Simulation summary

When Zr6ZnBi2 [P-62m] is calculated with linear response in PBEsol, with spin-orbit coupling, the electron-phonon coupling constant λ including spin-orbit coupling is 0.21.